Computed values

[ωB97X-D3(BJ)] gaseous CoHCl(CO)3: permanent dipole moment = 3.83 D